Calculated properties

diffusion of the pair of substitutional Si and a vacancy on Ta sites along the Σ7 (21-30) twin boundary in WC-type TaN; r2SCAN meta-GGA (remark: not checked against measurements; not relaxed in its magnetic state); segregation energy relative to the same defect in bulk TaN (negative = favourable) -1.63 eV